| compound | space group | system | method | remark | result |
|---|---|---|---|---|---|
| melt-quenched amorphous InGaZnO4 (quench rate 270 K/ps) | - | Ga atom (bonded to 5 O; to 4 O without the defect; 3.98 Å from the defect) at an O vacancy holding one H (charge -1; as H on metal; the missing O was bonded to 1 In and 3 Zn; nearest metals In at 1.6 Å, In at 1.8 Å, Zn at 2.0 Å, Zn at 3.6 Å and In at 3.9 Å) | DFT-r2SCAN | such values missed their lab check; a learned potential made the glass; metals trap two of the electrons, and in HSE06 such forms are almost never as stable as charge +1; includes a lasting rearrangement of the glass; the sign means little, as η is near 1 | NQCC C_Q for Ga-71 19.5 MHz; electric-field-gradient (EFG) asymmetry η 0.90 |
| Gd-doped rocksalt Al0.67Sc0.33N with 16.7% of the cation sites substituted | - | zero pressure, one Al24Sc16Gd8N48 SQS | HSE06 on r²SCAN+rVV10 geometries | not checked against measurements; 4f levels left out | VBM position with the wurtzite VBM as zero, anion-aligned 0.93 eV; CBM offset from the wurtzite phase with alignment at the anions -1.16 eV |
| 3C-SiC | - | Ni-for-Si substitution (Ni_Si), net magnetization 2 μB (q = 0), 3 μB (q = -1) | DD-r²SCAN | such values missed their lab check | PL band width W(0 K) for electron capture by the 0 state 0.35 eV; 0 K emission peak width (FWHM) for capture of a VBM hole by the -1 charge state 0.34 eV |
| Cu | Fm-3m, #225 | bound vacancy–oxygen pair | PBEsol on rescaled r²SCAN geometries | not checked against measurements | log10 of the vacancy concentration per host atom required to trap 50% of the O at 100 °C -14.8; log10 of the vacancy concentration per host atom required to trap 50% of the O at 400 °C -8.7; log10 of the vacancy concentration per host atom required to trap 50% of the O at 800 °C -6.0 |
| 0.25 ML O(fcc)/Ir(111)-(2×2) | - | C atom (bonded to 3 H and C; one of 2 alike) of intact adsorbed iPrOH, at a coverage of 0.98/nm² | r²SCAN+rVV10 | - | d_C-H 1.09 Å; d_C-C 1.51 Å; perpendicular height above the outermost heavy atom of the adsorbate-free substrate 3.0 Å |
| CH4/freestanding 1L-MoS2 with V_S in the top S plane at a concentration of 1 per 16 sites of that plane | - | non-dissociative adsorption, θ = 0.72 nm⁻² | rev-vdW-DF2//r²SCAN+rVV10 | not checked against measurements | adsorption energy, defined as E(adsorbate/surface) − E(surface) − E(free adsorbate) -0.16 eV |
| Si(100)-(2×1):H with one H per dimer atom | - | tetrakis(dimethylamido)hafnium adsorbed on a full inhibitor layer of butylphosphonic acid (bound by BuPO3H2 + H* → PC4H10O3* + H2; 5.1 per nm²), surface cell area 1.18 nm², p = 10 Pa | transition-state theory on HSE06-D3(BJ)//r²SCAN+rVV10 | not checked against measurements; with estimated vibrations | log10 of the equilibrium fractional coverage by the intact molecule at 250 °C, ignoring reactions -8.6 |
| monoclinic HfO2 | P21/c, #14 | N-for-O substitution paired with the F interstitial (N_O–F_i), charge -1, spin 1/2, on the O site with 3 Hf at a mean 2.08 Å, about C1 symmetry, nucleus: F with 1 N at 2.15 Å, 3 Hf at 2.20 to 2.57 Å and 3 O at 2.34 to 2.46 Å, part of the defect, 2.15 Å from the atom with the most spin | DFT-HSE06 | this charge is never the stable one; in a test radical the isotropic part was over 25% off the all-electron value | ¹⁹F hyperfine A-tensor eigenvalue with the smallest absolute value 417 MHz; ¹⁹F hyperfine A-tensor eigenvalue with the second-largest absolute value 421 MHz; ¹⁹F principal hyperfine coupling constant (largest in magnitude) 866 MHz; core-polarization contribution to the isotropic ¹⁹F hyperfine constant -96.6 MHz |
| isolated neutral V–Cs diatomic system | - | pair potential normalized to the Coulomb repulsion of the bare nuclei, lowest electronic state obtained | scalar-relativistic r²SCAN | not checked against measurements; r2SCAN's free V atom has a configuration that isn't the lowest in CCSD(T) | Coulomb screening factor for atoms 1.6 Å apart 0.00144; Coulomb screening factor for atoms 1.8 Å apart 0.000722; Coulomb screening factor for atoms 2 Å apart 0.000332; Coulomb screening factor for atoms 2.2 Å apart 0.000113; Coulomb screening factor for atoms 2.4 Å apart 5.8e-06; Coulomb screening factor for atoms 2.6 Å apart -4.37e-05 |
| interstitial H in amorphous In-Ga-Zn oxide (In:Ga:Zn = 1:3:6) | - | - | HISS | a learned potential made the glass; not checked against measurements; only 16 of 32 sites gave a value; a larger cell would probably lower r2SCAN's barrier at some sites | standard deviation over sites of the lowest single-hop barrier, charge -1, from H on metal to a hydroxyl 0.35 eV |
| GaP | - | Cl-for-P substitution (Cl_P), charge state +2, free-carrier scattering neglected, defect concentration 1 × 10²⁰ cm⁻³, T = 300 K, RTA | HSE06 (partly with r²SCAN force constants) + T-matrix and Boltzmann transport | the same calculation in r2SCAN missed its lab check on dopants that give free carriers; the defect's scattering is probably a little low | frequency at which the cumulative κL reaches 50% of its total 1.4 THz; MFP at the 50% point of the phonon thermal conductivity accumulation function 620 nm |
| ZnO (wurtzite), Mg content 25% of cation sites | - | cell relaxed to zero stress, single Zn36Mg12O48 SQS, all units switched together via the layered hexagonal phase | r²SCAN+rVV10 | not checked against measurements | polarisation switching barrier 63.9 meV per formula unit; energy of the switched state relative to the initial state, with the dopant sites unchanged 0.0 meV per formula unit |
| fivefold site of ScF3(100) | - | reaction Sc* + 3 F* + Zn(C2H5)2(g) → Sc vacancy + ScF2(C2H5)(g) + ZnF(C2H5)(g) at a top Sc atom (originally bonded to 5 F), 1.62 nm^2 surface supercell | rev-vdW-DF2//r²SCAN+rVV10 | r2SCAN+rVV10 missed its lab check on which materials etch; the vacancy's form may be peculiar to r2SCAN+rVV10 | ΔE_overall per atom removed 6.30 eV |
| α-AlF3(01-12) at its fivefold site | - | reaction Al(NH3)2* + 3 F* → Al vacancy + AlF3(NH3)2(g) at a top Al atom (originally bonded to 5 F), 1.92 nm² cell | rev-vdW-DF2//r²SCAN+rVV10 | not checked against measurements; a state may be metastable | etch product desorption energy 4.12 eV |
| gas-phase reaction Sb(OMe)3 → SbH(OMe)2 + HCHO | - | - | PBE0-D3(BJ) | - | transition-state imaginary wavenumber (magnitude) 493 1/cm; dTS(C-H), breaking bond 1.470 Å; dTS(Sb-O), breaking bond 2.433 Å; forming Sb-H bond length in the transition state 1.883 Å |
| reaction MoF6(g) + 2 (CH3)3CNH2(g) → Mo(s) + 2 CH3C(CH2)CH3(g) + N2(g) + 6 HF(g) | - | - | optB88-vdW//rev-vdW-DF2 | this method missed its lab check, putting depositions too far uphill | electronic energy of reaction 4.76 eV; free energy change of the reaction at 200 °C, 1 bar of each gas 0.10 eV; free energy change of the reaction at 300 °C, 1 bar of each gas -0.78 eV; free energy change of the reaction at 400 °C, 1 bar of each gas -1.67 eV |
| isolated neutral Fe–Ge diatomic system | - | different orbitals for different spins, lowest state found | scalar-relativistic r²SCAN | - | expectation value of S² at a separation of 0.6 Å 0.00; expectation value of S² at a separation of 0.7 Å 0.00; expectation value of S² at a separation of 0.8 Å 2.01; expectation value of S² at a separation of 0.9 Å 2.00; expectation value of S² at a separation of 1 Å 2.01; expectation value of S² at a separation of 1.1 Å 0.57 |
| theta-Al2O3 | - | F-for-O substitution (F_O), charge 0, spin 1/2, on the O site with 3 Al at a mean 1.79 Å, about Cs symmetry, nucleus: Al with 1 F at 1.81 Å and 5 O at 1.82 to 2.00 Å, 3.51 Å from the atom with the most spin | PBEsol on HSE06 geometries | this charge is never the stable one | ²⁷Al CQ 4.18 MHz; ∫(ρ↑ − ρ↓) dV over the atom's Voronoi cell 0.011 electrons |
| wurtzite ZnO:Ga with 4.17% cation-site substitution and 2.08% of cation sites vacant for charge compensation | - | zero stress, one Zn45Ga2O48 special quasirandom structure (SQS), single-domain | DFT-HSE06 | the same calculation in r2SCAN+rVV10 missed its lab check | d33 piezoelectric coefficient 10.7 pm/V; d31 piezoelectric coefficient -5.4 pm/V; d15 piezoelectric coefficient -9.9 pm/V; thin-film piezoelectric coefficient d33,f along c, substrate-clamped 5.59 pm/V |
| tetragonal SnO | - | C interstitial (C_i), growth conditions chosen to minimise the dopant's formation energy, C chemical potential 0 eV referenced to the element | r²SCAN+rVV10 with HSE06 band edges | an unsure finite-size correction; a lower state may be missing; not checked against measurements | formation energy at the VBM for charge state -2 4.82 eV |
| gaseous GeMe(NH2)2 | - | name: diamido(methyl)germanium | ωB97X-D3(BJ) | - | Ge–C distance 1.967 Å; centre-to-ligand Ge–N distance 1.851 Å; narrowest C–Ge–N angle 106 degrees; largest ∠C–Ge–N 109 degrees; N-Ge-N bond angle 103 degrees |
| Sb replacing Si at the Σ11 (113)[1-10] STGB in fluorite-structure CoSi2 | - | solute swapped for a Si atom 2.3 Å from the plane of the boundary, one per 0.94 nm² of boundary area | DFT-r2SCAN | not checked against measurements | solute segregation energy, referenced to a substitutional site in bulk CoSi2 (negative values favour segregation) -0.14 eV |
| an O vacancy near the interface of amorphous Al2O3 on amorphous In3GaZn2O8 | - | 5.1 Å into the amorphous Al2O3 from interface 2, total charge 0, reaction: the O vacancy + H2 → 2 H on its cations | RPBE + transition-state theory with a kT/h prefactor | one path at one site in one model; not checked against measurements | log10(kf/s⁻¹) with zero-point energy correction at 125 °C 1.3; log10(kf/s⁻¹) with zero-point energy correction at 400 °C 6.3; log10 kr (s⁻¹, ZPE-corrected, T = 125 °C) -2.6; log10 kr (s⁻¹, ZPE-corrected, T = 400 °C) 4.0 |
| process e⁻ + W(CO)(NO) → W(CO) + NO⁻ (dissociative attachment, gas phase) | - | - | PBE0-D3(BJ)//ωB97X-D3(BJ) | not checked against measurements; a ground state's spin is unsure | thermodynamic energy threshold E_thr at 0 K 3.28 eV |
| gas-phase reaction Mg(EtCp)2 + HF → Mg(EtCp)F + EtCpH | - | - | r²SCAN-D4//PBE0-D3(BJ) | not checked against measurements; the saddle lies below the separated products; the reactants first form a complex; the barrier from the reactants' complex may be much higher | one-step activation enthalpy at 298 K relative to the separated reactants -49.0 kJ/mol |
| TaAs | I41md | free-standing 0.45 nm thick (112) film, 4 atomic layers, unlike faces with the top one Ta-terminated | PBEsol on rescaled r²SCAN geometries | - | calculated electronic band gap 0.08 eV |
| amorphous In-Zn oxide (In:Zn = 1:5) | - | O atom (bonded to 1 In and 2 Zn; 3.96 Å from the defect) at an O vacancy (charge +2; the missing O was bonded to 3 In; nearest metals In at 2.1 Å, In at 2.3 Å, In at 2.9 Å, Zn at 2.9 Å and Zn at 3.1 Å) | HSE06 on r²SCAN geometries | such values missed their lab check; a learned potential made the glass; includes a lasting rearrangement of the glass | C_Q(¹⁷O) 4.25 MHz |
| amorphous In-Ga-Zn-O (In:Ga:Zn = 2:1:1) | - | O atom (bonded to 2 In and 1 Zn at 2.00 to 2.11 Å), pristine structure from quench run 1 | HSE06 on r²SCAN geometries | such values missed their lab check; a learned potential made the glass; the sign means little, as η is near 1 | C_Q(¹⁷O) -2.74 MHz |
| H-free a-SiO_xC_y with 9 at.% C (cell composition Si42C10O64) | - | reaction Si-O + NH3 → Si-NH2 + H-O of one molecule with one Si-O bond, representative scissile bond of 1.61 Å, attacked Si center 4-fold coordinated by O, departing O 2-fold by Si with a bond angle of 129° | r²SCAN+rVV10 | the glass is a bond-switching model | calculated Eg(Γ) before the molecule arrives 5.29 eV; calculated Γ-point electronic gap of the cell in the initial state (molecule in place, not yet reacted) 4.66 eV |
| gaseous Bi(OH) | - | name: hydroxobismuth | PBE0-D3(BJ)//ωB97X-D3(BJ) | the singlet is spin-contaminated, so the true gap is probably about twice this | S–T gap E_singlet − E_triplet (without ZPVE) 0.29 eV |
| cyclo[C(C(CH)(CH3))CHCHC(CH2)CHCH]* → cyclo[C(C(C)(CH3))CHCHC(CH2)CHCH]* + H* on Ru(10-11) | - | - | harmonic transition-state theory on rev-vdW-DF2 | this method missed its lab check on barriers | log10 k_fwd (s⁻¹) at 200 °C 9.2; log10 k_fwd (s⁻¹) at 300 °C 9.8; log10 k_fwd (s⁻¹) at 400 °C 10.3; log10 of the backward rate constant in site⁻¹ s⁻¹ at 300 °C and unit coverages 6.4 |
| Al0.67Sc0.33N (wurtzite), La content 8.33% of cation sites | - | (0001)-oriented film at -1% biaxial strain, single Al28Sc16La4N48 special quasirandom structure | DFT-r2SCAN | not checked against measurements | ε11^S (static, ⊥ c) 11.24; c-axis static dielectric constant, strain-clamped 14.62 |